| Compound | System | Theory | Remark | Result |
|---|---|---|---|---|
| isolated Al2O3(010) slab of 9 cation layers built from the θ phase (C2/m) | hkl relative to a 11.8 Å × 2.9 Å × 5.6 Å cell, unpassivated | r2SCAN+rVV10 | not checked against measurements; the k-mesh can miss a band edge | ionisation energy I (mean of top and bottom faces) 6.66 eV; mean electron affinity of the two faces 3.13 eV; computed band gap (counting any surface states) 3.53 eV |
| hydroxylated m-HfO2(-111) with terminal and bridging OH coverages of 2.3 and 2.3 nm⁻² | C atom (bonded to 3 H and Al; C-Al 1.95 Å) of intact adsorbed AlMe2Cl, adsorbate coverage of 0.76 per nm² | PBEsol ΔSCF on r2SCAN+rVV10 geometries | not checked against measurements | ΔEB(C 1s) relative to gaseous Me2AlCl (reference C bound to 3 H and Al) -1.80 eV |
| CH3N(C)CH adsorbed on W(110) | - | optB88-vdW//rev-vdW-DF2 | the same calculation in rev-vdW-DF2 missed its lab check | formation energy taking CH4(g), NH3(g) and H2(g) as reference states 2.38 eV |
| gaseous VH3⁻ | quartet, anion of: vanadium trihydride | ωB97X-D3(BJ) | - | V–H distance (center to ligand) 1.810 angstrom; H–V–H interatomic angle 117 degrees |